Simulation summary

ordered GaSe<sub>0.75</sub>S<sub>0.25</sub> (P3m1) | PBEsol+D3(BJ) | volume: 22.5 Å³ per atom
AlB2-type YSi<sub>2</sub>, +2% equibiaxial strain in (0001) | DFT-LDA | min. optical phonon freq. at Γ (imag. as negative): 142.6 cm-1
LiGaCl<sub>4</sub> (C2/m) | MACE-MPA-0+D3(BJ) (machine-learned potential) | volume: 21.2 Å³ per atom
Rb2Sn2O3 (R-3m), +1% biaxial strain in the (0001) plane | HSE06@PBE | computed VBM–CBM gap: 1.93 eV
Na<sub>2</sub>Bi<sub>2</sub>S<sub>3</sub>Te (Cm), uniaxially strained by -0.8% along [100] | PET-OMat-S (machine-learned potential) | volume: 26.6 Å³ per atom
In8PAs7 (Pm) | PET-OMAD-S (machine-learned potential) | shear modulus (VRH average): 26.49 GPa | VRH Young's modulus: 68.52 GPa | ν<sub>VRH</sub>: 0.293 | empirical-model Hv: 4.000 GPa | longitudinal sound velocity v<sub>l</sub> (polycrystalline): 4.064 km/s | isotropic aggregate V<sub>S</sub>: 2.198 km/s
HfSn<sub>3</sub>Se<sub>8</sub> (Pm-3m), external pressure of 8 GPa | DFT (PBEsol) | density of states within about 0.4 eV of the Fermi energy: 0.653 states/eV per atom
HfSnSe<sub>2</sub>Te<sub>2</sub>, isolated sheet, +1.5% equibiaxial in-plane strain | PET-MAD-S 1.6 (machine-learned potential) | energy difference ΔE with respect to the unstrained lattice: 3.698 meV atom⁻¹ | average in-plane stress (tensile positive): 0.864 N/m
SnSSe, sheet, +0.75% uniaxial strain in its plane, at right angles to a shortest lattice vector | MS2 | m<sub>h</sub>* (harmonic average over directions): 0.401 m_e
TiVO4 (Pmn21), +1.5% biaxial strain in the (001) plane, other dimensions held | DFT (PBEsol) | mean distance to the closest neighbouring atom: 1.904 angstrom | minimum first-shell distance around Ti: 1.921 angstrom | maximum distance from Ti to its first-shell neighbors: 2.088 angstrom
Bi2Te3, sheet | DFT (PBE) | cell length a: 4.419 angstrom | mean distance to the closest neighbouring atom: 3.119 angstrom | separation of the outermost nuclei along the surface normal: 7.569 angstrom | minimum first-shell distance around Bi: 3.078 angstrom | maximum distance from Bi to its first-shell neighbors: 3.280 angstrom
Ca<sub>2</sub>Co<sub>2</sub>SiO<sub>7</sub> (P-42<sub>1</sub>m) | PBE+U | cell length a: 7.774 angstrom | lattice parameter c: 5.247 angstrom
K<sub>2</sub>CuFeF<sub>6</sub> (P4/mmm) | DFT (PBE) | net magnetic moment μ: 0.46 μB per atom
Cs<sub>3</sub>ZnBr<sub>5</sub> (I4/mcm), -4.5% equibiaxial strain in (001) | r2SCAN meta-GGA (remark: doubtful) | m<sub>h</sub>* (harmonic average over directions): 1.846 m_e
MoB-type WB, -3% equibiaxial strain in (001) | DFT-LDA | density of states within about 0.2 eV of the Fermi energy: 0.290 states/eV per atom | mean in-plane normal stress in the tension-positive convention: -21.06 GPa
ordered Si<sub>3.5</sub>Ge<sub>1.5</sub>C<sub>2</sub> (R3m), -2.25% equibiaxial strain in (0001) | DFT (PBE) | cell length a: 3.231 angstrom | lattice parameter c: 63.81 angstrom | ρ: 3.993 g cm⁻³ | mean distance to the closest neighbouring atom: 2.006 angstrom | minimum first-shell distance around Ge: 2.317 angstrom | maximum distance from Ge to its first-shell neighbors: 2.427 angstrom